First-principles data

According to DFT (r2SCAN), D1a WNi4 has a length of lattice vector a of 5.689 Å, a unit-cell edge length c of 3.517 Å, a density of 12.21 g/cm³, a mean nearest-neighbour distance of 2.510 Å and an average nearest-neighbor distance around Ni (CN = 12) of 2.524 Å. Measurements on it find a = 5.73 Å (tI10).

At the DFT (r2SCAN) level, Ba substituting for La in LaNiGa3 in I4mm (1 in 5) shows a length of lattice vector a of 4.313 Å, a unit-cell edge length c of 10.26 Å, a mean dopant–neighbour distance over the 17 closest atoms of 3.374 Å and a ΔV/V (per-atom volumes) of 1.912 %.

At the DFT (r2SCAN) level, BaNi2Sn2O7 in I4/mmm (remark: not the ground state) shows a length of lattice vector a of 4.150 Å and a unit-cell edge length c of 16.99 Å.

According to DFT (r2SCAN), a cadmium dopant on a silver site (Cd_Ag) (next to 6 Ag and 6 Pt) in Pt2Ag3 in R-3m (1 in 21) has a length of lattice vector a of 2.814 Å, a unit-cell edge length c of 35.50 Å, a mean dopant–neighbour distance over the 12 closest atoms of 2.842 Å and a ΔV/V (per-atom volumes) of 0.288 %.

According to hybrid DFT (HSE06), an iron dopant on a titanium site (Fe_Ti) in β-barium orthotitanate (1 in 4) has a length of lattice vector a of 6.162 Å, a cell length b of 7.664 Å, a unit-cell edge length c of 11.76 Å, a mean dopant–neighbour distance over the 4 closest atoms of 1.776 Å and a ΔV/V (per-atom volumes) of -1.034 %.

At the hybrid DFT (HSE06) level, H substituting for O (site 2 of 3) in Ca3TeO6 in P21/c (1 in 24) shows a length of lattice vector a of 5.592 Å, a cell length b of 5.834 Å, a unit-cell edge length c of 9.763 Å and a ΔV/V (per-atom volumes) of 1.156 %.

At the DFT (r2SCAN) level, MgCdIn4O8 in R3m shows a length of lattice vector a of 6.428 Å and a unit-cell edge length c of 15.59 Å.

According to DFT (r2SCAN), GaAl2P2As in I-4m2 has a length of lattice vector a of 3.916 Å and a unit-cell edge length c of 16.60 Å.

At the DFT (r2SCAN) level, Sn3GeSi6 in Cm shows a length of lattice vector a of 7.104 Å, a cell length b of 4.101 Å and a unit-cell edge length c of 17.00 Å.

At the DFT (r2SCAN) level, a substitutional cobalt dopant (Co_Fe) in fcc iron (3.7% Co) (remark: doubtful: differences from other cells or methods may come from unequal k-meshes, smearings or other settings) shows a length of lattice vector a of 3.647 Å and a ΔV/V (per-atom volumes) of -0.072 %.

At the DFT (r2SCAN) level, Re substituting for V in B2 VRu in Pm-3m (1 in 16) shows a length of lattice vector a of 2.995 Å, a mean dopant–neighbour distance over the 8 closest atoms of 2.753 Å and a ΔV/V (per-atom volumes) of 0.902 %.

According to DFT-PBEsol, TaIrCoAl in R3m has a length of lattice vector a of 4.301 Å and a unit-cell edge length c of 10.52 Å.

At the DFT (r2SCAN) level, Zr3IrN in Cmcm shows a length of lattice vector a of 3.328 Å, a cell length b of 11.51 Å and a unit-cell edge length c of 8.854 Å.

At the DFT (r2SCAN) level, WIrO4 in Cmmm shows a length of lattice vector a of 6.552 Å, a cell length b of 6.705 Å, a unit-cell edge length c of 3.043 Å, a density of 10.93 g/cm³, a mean nearest-neighbour distance of 1.972 Å and a minimum atomic pair distance r_min of 1.923 Å.

According to DFT (r2SCAN), an yttrium dopant on a lanthanum site (Y_La) in rhombohedral perovskite LaCuO3 (1 in 8) has a length of lattice vector a of 5.482 Å, a unit-cell edge length c of 13.10 Å, a mean dopant–neighbour distance over the 9 closest atoms of 2.551 Å and a ΔV/V (per-atom volumes) of -0.701 %.

At the DFT (r2SCAN) level, Si substituting for Ga (site 2 of 3) in InGa3Sb4 in Pm (1 in 12) shows a length of lattice vector a of 7.220 Å, a cell length b of 4.412 Å, a unit-cell edge length c of 7.674 Å, a mean dopant–neighbour distance over the 4 closest atoms of 2.657 Å and a ΔV/V (per-atom volumes) of 0.569 %.